With DFT-LDA, we obtain for orthorhombic Hg3S2Se in Cmc21, orthorhombic (remark: doubtful: it includes the strain energy of another functional's geometry) an energy of formation of -0.23 eV/atom. Calculations on monoclinic Pd6Al5 in C2/m, monoclinic with HSE yield a density of states within about 0.4 eV of the Fermi level of 0.301 states/eV per atom. With HSE, we obtain for Se substituting for Sb in SrCa8Sb6 in R-3 (1 in 12) (remark: doubtful: it includes the strain energy of another functional's geometry) a substitution energy of -0.52 eV. With GGA-PBEsol, we obtain for the (010) surface of HgZnS2 in Cm (5.9 Å film) a surface energy of 0.39 J/m2.